Calculated properties

| formula | symmetry | theory | result |
|---|---|---|---|
| La2YRh4Ga3 | P-4m2 | r²SCAN | nearest neighbours (Rh–Ga) 2.48 Å; nearest neighbours (Y–Rh) 2.73 Å; nearest neighbours (La–Rh) 3.25 Å |
| maricite MnNaPO4 | Pnma | r2SCAN+U | nearest neighbours (P–O) 1.53 Å; nearest neighbours (Mn–O) 2.07 Å; nearest neighbours (Na–O) 2.32 Å |
| Rh2Ca2Si | C2/c | r²SCAN | nearest neighbours (Rh–Si) 2.35 Å; nearest neighbours (Ca–Rh) 2.98 Å |
| NbYSrRaO6 | C2/c | r²SCAN | nearest neighbours (Nb–O) 1.99 Å; nearest neighbours (Y–O) 2.24 Å; nearest neighbours (Sr–O) 2.64 Å; nearest neighbours (Ra–O) 2.87 Å |
| Zn6Au2Ti | C2/m | r²SCAN | nearest neighbours (Au–Zn) 2.53 Å; nearest neighbours (Zn–Zn) 2.55 Å; nearest neighbours (Ti–Zn) 2.82 Å |
| LiScPdIn | F-43m | r²SCAN | nearest neighbours (Li–In) 2.83 Å; nearest neighbours (Li–Sc) 2.83 Å; nearest neighbours (Sc–Pd) 2.83 Å |
| Al2PtEuGe | I4mm | r²SCAN | nearest neighbours (Pt–Al) 2.46 Å; nearest neighbours (Pt–Ge) 2.53 Å; nearest neighbours (Eu–Ge) 3.13 Å |
| Tl2USi4O12 | C2/c | r²SCAN | nearest neighbours (Si–O) 1.60 Å; nearest neighbours (U–O) 1.84 Å; nearest neighbours (Tl–O) 2.77 Å |
| MgMn2C | P63/mmc | r²SCAN | nearest neighbours (Mn–C) 1.99 Å; nearest neighbours (Mg–Mn) 2.92 Å |
| Zn2RhY | Cmcm | r²SCAN | nearest neighbours (Rh–Zn) 2.59 Å; nearest neighbours (Y–Rh) 2.75 Å |
| TiTl4S4 | P2_1/c | r2SCAN+rVV10 | nearest neighbours (Ti–S) 2.25 Å; nearest neighbours (Tl–S) 2.95 Å |
| Nb2Se2S | P2_1/m | r²SCAN | nearest neighbours (Nb–S) 2.45 Å; nearest neighbours (Nb–Se) 2.52 Å |
| Pd2SbO6 | P4_2/mnm | r²SCAN | nearest neighbours (Sb–O) 2.00 Å; nearest neighbours (Pd–O) 2.01 Å |
| LaGa2Al2 | I4/mmm | r²SCAN | nearest neighbours (Ga–Ga) 2.54 Å; nearest neighbours (Ga–Al) 2.62 Å; nearest neighbours (La–Ga) 3.27 Å |
| CePd2In | P63/mmc | r²SCAN | nearest neighbours (Pd–In) 2.78 Å; nearest neighbours (Ce–Pd) 3.05 Å |
| Sn2InMg3 | C2/c | r²SCAN | nearest neighbours (Mg–In) 2.95 Å; nearest neighbours (Mg–Sn) 3.01 Å |
| SnPdNiHf | F-43m | r²SCAN | nearest neighbours (Hf–Ni) 2.78 Å; nearest neighbours (Hf–Pd) 2.78 Å; nearest neighbours (Ni–Sn) 2.78 Å |
| Al2Ti3 | R-3m | r²SCAN | nearest neighbours (Al–Al) 2.68 Å; nearest neighbours (Ti–Al) 2.73 Å |
| NbLa2N3 | C2/c | r²SCAN | nearest neighbours (Nb–N) 1.99 Å; nearest neighbours (La–N) 2.52 Å |
| NbSe2 | P6_3mc | r2SCAN+rVV10 | nearest neighbours (Nb–Se) 2.60 Å |
| AgCuPd2 | R3m | r²SCAN | nearest neighbours (Pd–Cu) 2.60 Å; nearest neighbours (Ag–Ag) 2.77 Å |
| Sn3Pd12Zr | P4/mmm | r²SCAN | nearest neighbours (Pd–Pd) 2.81 Å; nearest neighbours (Pd–Sn) 2.81 Å; nearest neighbours (Zr–Pd) 2.81 Å |
| ScSmGe | I4/mmm | r²SCAN | nearest neighbours (Sc–Ge) 2.90 Å; nearest neighbours (Sm–Ge) 3.13 Å |
| CaY2Cu | P4/mmm | r²SCAN | nearest neighbours (Y–Cu) 2.99 Å; nearest neighbours (Ca–Ca) 3.54 Å |
| Ga4Mn3CaO12 | Im-3 | r2SCAN+U | nearest neighbours (Mn–O) 1.91 Å; nearest neighbours (Ga–O) 1.97 Å; nearest neighbours (Ca–O) 2.64 Å |
| RaGa2Po4 | I422 | r2SCAN+rVV10 | nearest neighbours (Ga–Po) 2.74 Å; nearest neighbours (Ra–Po) 3.71 Å |
| ZrY2Na2Se6 | C2/m | r2SCAN+rVV10 | nearest neighbours (Zr–Se) 2.71 Å; nearest neighbours (Y–Se) 2.84 Å; nearest neighbours (Na–Se) 2.96 Å |
| Rh4NiMn3 | Pmmm | r²SCAN | nearest neighbours (Mn–Rh) 2.58 Å; nearest neighbours (Ni–Rh) 2.61 Å |
| RbAs | P2_12_12_1 | r2SCAN+rVV10 | nearest neighbours (As–As) 2.48 Å; nearest neighbours (Rb–As) 3.40 Å |
| SbSe2 | Cmcm | r2SCAN+rVV10 | nearest neighbours (Sb–Se) 2.80 Å; nearest neighbours (Se–Se) 2.83 Å |
| Bi2ZrHf3P2 | P3m1 | r²SCAN | nearest neighbours (Hf–P) 2.57 Å; nearest neighbours (Zr–P) 2.60 Å; nearest neighbours (Hf–Bi) 3.00 Å |
| TlNaPo | P4/nmm | r2SCAN+rVV10 | nearest neighbours (Na–Po) 3.18 Å; nearest neighbours (Tl–Po) 3.21 Å |